Computed values

Cr3WO6 in R3 / r2SCAN+U / largest atom-resolved magnetic moment: 2.50 μ_B / magnetization: 0.00 T / ferromagnetic stabilization energy relative to the lowest competing magnetic order: -179.5 meV per magnetic atom
jarandolite (CaB$_{3}$O$_{4}$(OH)$_{3}$) / r2SCAN0 / ΔH$_{f}$: -2.34 eV/atom
Cr$_{3}$MnAl$_{2}$ in P4mm, no. 99 / r2SCAN meta-GGA / calculated band gap: 0.00 eV
Ba3YN3 in P1 / r2SCAN meta-GGA (remark: the magnetic order is undecided) / largest atom-resolved magnetic moment: 0.25 μ_B / magnetization: 0.01 T / spin polarization ratio at the Fermi energy (absolute value): 6 % / ferromagnetic stabilization energy relative to the lowest competing magnetic order: -4 meV per magnetic atom